First-principles data

Formula	System	Method	Remark	Length of the shortest hafnium–oxygen bond [Å]	Longest Hf–O bond length [Å]	d(Hf–O_ads) [Å]
aminated monoclinic HfO2(001), with 3.8 bridging NH2 and 3.8 bridging OH per nm²	surface Hf atom (bonded to 6 O, and to O of the adsorbate; 1.6 Å below the adsorbate-free surface's top heavy atom) beside reacted acetic acid (split into C2H3O2 (on Hf) and H (on N)), coverage 0.95 per nm²	r²SCAN+rVV10	the surface is metastable, as it has a lower form; other products may be lower	2.03	2.25	2.27